DFT results

Calculations on a shorted capacitor of wurtzite AlN (0001) between Ta(111) electrodes (8 cation planes thick, bcc Ta strained to fit the film, abrupt single-domain model, planes counted from the interface that the polarization points away from) with r²SCAN+rVV10 (remark: not checked against measurements; an electrode reconstructed) yield a mean QTAIM charge of the cations in cation plane 1 of 2.39 e, a mean QTAIM charge of the cations in cation plane 2 of 2.40 e, a mean QTAIM charge of the cations in cation plane 3 of 2.40 e, a mean QTAIM charge of the cations in cation plane 4 of 2.40 e, a mean QTAIM charge of the cations in cation plane 5 of 2.40 e and a mean QTAIM charge of the cations in cation plane 6 of 2.40 e.